1. Hf6Zn23Si in Fm-3m: r²SCAN DOS(E_F) (with SOC) 0.25 per eV per atom, binding energy per atom relative to free atoms (SOC included) 2.75 eV/atom
2. tetragonal SnGaCuRhLa in P4/nmm, no. 129: r²SCAN DOS(E_F) (with SOC) 0.45 per eV per atom
3. hexagonal AlZnTa4C2 in P-6m2, no. 187: r²SCAN DOS(E_F) (with SOC) 0.40 per eV per atom, binding energy per atom relative to free atoms (SOC included) 6.81 eV/atom
4. Nb2PtAu2 in Immm: r²SCAN DOS(E_F) (with SOC) 0.67 per eV per atom
5. hexagonal SnRhPr in P-62m, no. 189: r²SCAN DOS(E_F) (with SOC) 0.78 per eV per atom
6. tetragonal InIr4La2As3 in P-4m2, no. 115: r²SCAN DOS(E_F) (with SOC) 0.46 per eV per atom
7. tetragonal IrNi3 in I4/mmm, no. 139: r²SCAN DOS(E_F) (with SOC) 1.16 per eV per atom, binding energy per atom relative to free atoms (SOC included) 5.02 eV/atom
8. triclinic Au3Pd6Ni2 in P-1, no. 2: r²SCAN DOS(E_F) (with SOC) 0.60 per eV per atom